Simulation summary

r2SCAN+rVV10 gives AuBr(001) (P4₂/ncm) with a Mo₂GaC(101̄2) (P6₃/mmc) overlayer a shortest distance across of 2.63 Å and an interface dipole of -0.961 eV.